* Sr2Pt5Si3 [Ibam]: r2SCAN meta-GGA Fermi-level DOS projected onto Sr 4d orbitals (per eV per Sr atom) 0.29, Fermi-level DOS projected onto Pt 5d orbitals (per eV per Pt atom) 0.24, Fermi-level DOS projected onto Si 3p orbitals (per eV per Si atom) 0.37